1. alpha-Al2O3 (space group R-3c), Hf on Al's site next to Si on Al's site, charge +1, spin 1/2, about C3 symmetry, nucleus: Al with 6 O at 1.83 to 2.05 Å, 3.37 Å from the atom with the most spin, mean of 3 alike: DFT-HSE06 (remark: this charge is never the stable one; the isotropic part lacks core polarization) aluminum-27 A-tensor principal value closest to zero 3.31 MHz, principal ²⁷Al hyperfine coupling of second-largest magnitude 3.40 MHz, largest-magnitude principal component of A(²⁷Al) 4.87 MHz
2. diffusion of subsurface B toward the stepped Ru(10-15) surface, 1.0 at./nm² of B, subsurface-to-surface migration between the most stable sites, starting depth up to 2.15 Å: BEEF-vdW + harmonic transition-state theory on rescaled rev-vdW-DF2 geometries and vibrations (remark: not checked against measurements; the highest saddle may be that of a move along the surface; the saddle leads to a state with a displaced host atom) log₁₀ k (T = 200 °C, k in s⁻¹) 4.3, log₁₀ k (T = 300 °C, k in s⁻¹) 5.9, log₁₀ k (T = 400 °C, k in s⁻¹) 7.0
3. Al(CH3CH(CH2)CH3)(acac) adsorbed on Al/Cu-terminated θ-CuAl2(101), acac: acetylacetonate: rev-vdW-DF2 (remark: this method missed its lab check) E_form using solid Al and CH4, H2O and H2 gases as references 4.58 eV
4. second transition state of Hf-O bond rupture in the wet etching of HfO2 by aqueous HF2⁻ (cluster model Hf(OH)F2-OHf(OH)3), 3 further explicit waters, etchant at 1 mol/L, a path on which the metal first binds the new group; at this point: Hf-F forms and H transfer: ωB97M-V/SMD//B3LYP-D4 WBI of the Hf–O bond to the leaving group 0.50, net atomic charge of the hafnium centre from intrinsic atomic orbitals 1.84 e, leaving-oxygen IAO charge -0.82 e, WBI(Hf–F, forming) 0.10
5. β-phase ZrF4(100), ligand transfer F* + In(CH3)3 → CH3* + InF(CH3)2, which hands CH3 to a top Zr atom (originally bonded to 6 F), 1.54 nm² surface cell: ωB97M-V//r2SCAN+rVV10 (remark: r2SCAN+rVV10 missed its lab check on barriers; a lower path may exist; a more strongly bound state lies off this path) overall activation energy with desorption included, taken as the largest climb from any state to a later one 2.15 eV
6. Na/Nb co-doped CaTiO3 perovskite (2 Na replacing Ca and 2 Nb replacing Ti per 8 f.u.), single quasirandom supercell with P1 symmetry at zero stress, pseudocubic axes a, b, c from shortest to longest: PBEsol on r2SCAN+rVV10 geometries (remark: this method missed its lab check) ion-clamped dielectric constant in the a direction 6.04, b-axis optical permittivity 5.99, ε_∞ along c 5.81
7. Sc-O bond breaking by aqueous HF/H3O⁺ etchant in the Sc(OH)2(H2O)-OSi(OH)3 cluster model of Sc silicate, 3 additional explicit water molecules, 1 M preassociated etchant, incoming ligand binds to the metal first: ωB97M-V/C-PCM//B3LYP-D4 (remark: this method missed its lab check; includes the metal's uptake of water; the metal may hold too few waters; forms with a further bridge, which can be much lower, were left out) Gibbs energy change ΔG for forming the prereaction complex from the separated reactants at 25 °C -140.7 kJ mol⁻¹, Gibbs free energy change at 25 °C from the separated reactants to transition state 1 (Sc-F bond-forming step) -111.6 kJ mol⁻¹, G(first intermediate) − G(separated reactants) at 25 °C (intermediate with the bond intact and a new non-water group on the metal) -179.9 kJ mol⁻¹, relative Gibbs energy of TS2 (2 H transfers, 25 °C, separated reactants = 0) -133.8 kJ mol⁻¹, Gibbs free energy of the second intermediate (bond intact, new non-water ligand on the metal) relative to the separated reactants at 25 °C -145.5 kJ mol⁻¹, ΔG(separated reactants → Sc-O cleavage TS3) at 25 °C -128.6 kJ mol⁻¹
8. c-indium sesquioxide, Sn–N complex (Sn_In–N_O), most stable geometry for each charge state: DFT-r2SCAN (remark: not checked against measurements) lowest eigenvalue of the elastic dipole tensor in charge state 0 (positive for lattice expansion) -0.7 eV, median of the three elastic dipole tensor eigenvalues for the defect with charge 0 (positive when the crystal tends to expand) -0.4 eV, elastic dipole tensor, max. principal value (q = 0, > 0 for expansion) 0.6 eV
9. MoCl5 adsorbed on hydroxylated hexagonal La2O3(0001), with 10.0 OH per nm², coverage 0.83 per nm², intact: HSE06-D3//r2SCAN+rVV10 (remark: not checked against measurements; one of several forms of this termination; the surface is metastable, as it has a lower form; a bond of the surface opens) binding energy to the surface (negative if bound) -4.86 eV
10. zinc-blende gallium(III) phosphide, vacancy–O complex (V_Ga–O_P), charge -1, spin 1/2, about C1 symmetry, nucleus: P with 4 Ga at 2.36 to 2.41 Å, 3.97 Å from the atom with the most spin: PBEsol on HSE06 geometries (remark: the isotropic part lacks core polarization; in a test radical the isotropic part was over 25% off the all-electron value) isotropic ³¹P hyperfine coupling constant 32.1 MHz, axial hyperfine parameter b of phosphorus-31 (with A∥ = a + 2b) 15.8 MHz
11. adsorbate-free W(110), C atom (in C8H13Pt; bonded to H, 2 C and Pt) of reacted Pt(MeCp)Me3 (split into C8H13Pt (on W) and CH3 (on W)), areal coverage of 0.88 per square nanometer: PBEsol ΔSCF on r2SCAN+rVV10 geometries (remark: not checked against measurements; other products may be lower) core-level C 1s binding-energy shift (relative to C bonded to H, 2 C and Pt in gaseous Pt(MeCp)Me3, C-C 1.43 Å, C-Pt 2.33 Å, after adding the adsorbate-free surface's work function) -0.73 eV
12. CH3CHO on the Al-terminated (100) surface of NiAl: optB88-vdW//rev-vdW-DF2 (remark: the same calculation in rev-vdW-DF2 missed its lab check) ΔE_ads (negative for stable adsorption) -2.59 eV, energy of formation from CH4(g), H2O(g) and H2(g) -0.10 eV